HSE06 on r²SCAN geometries run on amorphous In-Ga-Zn oxide (In:Ga:Zn = 1:2:1), Zn atom (neighbours O at 1.94, 1.96 and 2.01 Å; H at 1.78 Å; nearest metal In at 2.86 Å; 1.78 Å from the defect) at an O vacancy with one H 3.4 Å away (charge 0; as H on metal; the missing O was bonded to 1 In, 2 Ga and 1 Zn; the metals nearest to the vacant site are In at 1.8 Å, Zn at 2.0 Å, Ga at 2.5 Å, Ga at 3.2 Å and Ga at 3.3 Å) (remark: not checked against measurements; a learned potential made the glass; the isotropic part lacks core polarization; this form is never the stable one in HSE06) finished: isotropic ⁶⁷Zn hyperfine coupling constant = 26.6 MHz, ⁶⁷Zn hyperfine tensor eigenvalue closest to zero = 18.9 MHz, intermediate-magnitude ⁶⁷Zn A-tensor principal component = 20.3 MHz, principal value of A(⁶⁷Zn) with the largest magnitude = 40.7 MHz
HSE06 on r²SCAN geometries run on a-Ga-Zn-O (cation ratio Ga:Zn = 1:5), Zn atom (neighbours O at 1.95, 2.01, 2.03 and 2.15 Å; nearest metal Zn at 2.73 Å; 5.11 Å from the defect) at an O vacancy holding one H (charge 0; as H on metal; the missing O was bonded to 2 Ga and 1 Zn; nearest metals Ga at 1.7 Å, Zn at 2.0 Å, Ga at 2.9 Å, Zn at 3.0 Å and Zn at 3.3 Å) (remark: not checked against measurements; a learned potential made the glass; it may ionize in a larger cell; the isotropic part lacks core polarization; this form is never the stable one in HSE06) finished: isotropic ⁶⁷Zn hyperfine coupling constant = 14.7 MHz, ⁶⁷Zn hyperfine tensor eigenvalue closest to zero = 14.4 MHz, intermediate-magnitude ⁶⁷Zn A-tensor principal component = 14.4 MHz, principal value of A(⁶⁷Zn) with the largest magnitude = 15.3 MHz
HSE06 on r²SCAN geometries run on non-crystalline In–Ga–Zn oxide with [In]:[Ga]:[Zn] = 1:3:6, Zn atom (neighbours O at 1.94, 1.97, 1.98, 2.16 and 2.37 Å; nearest metal Zn at 2.91 Å; 4.36 Å from the defect) at an O vacancy holding one H (charge 0; as H on metal; the missing O was bonded to 1 In, 1 Ga and 2 Zn; nearest metals Ga at 1.9 Å, Zn at 2.0 Å, Zn at 2.3 Å, In at 2.8 Å and Ga at 3.6 Å) (remark: not checked against measurements; a learned potential made the glass; it may ionize in a larger cell; the isotropic part lacks core polarization; this form is never the stable one in HSE06) finished: isotropic ⁶⁷Zn hyperfine coupling constant = 22.0 MHz, ⁶⁷Zn hyperfine tensor eigenvalue closest to zero = 20.9 MHz, intermediate-magnitude ⁶⁷Zn A-tensor principal component = 21.1 MHz, principal value of A(⁶⁷Zn) with the largest magnitude = 24.0 MHz